compound & case & theory & mean Ni–N_amine distance [Å] & average Ni–O_w bond distance [Å] & number of solute–outer water hydrogen bonds with the solute as donor & number of hydrogen bonds accepted from outer-sphere water molecules \\
\hline
dication [Ni(CH5N)(H2O)5]²⁺ in water & octahedral, triplet, ligand bound by 1 amine N; ligand, in any protonation state: methylamine & B3LYP-D4/C-PCM with 12 explicit outer waters & 2.083 & 2.128 & 10 & 5 \\